Simulation summary

At the DFT-r2SCAN level, triclinic CaAs2P (P-1) (no spin) shows a volume per atom of 22.4 A^3/atom.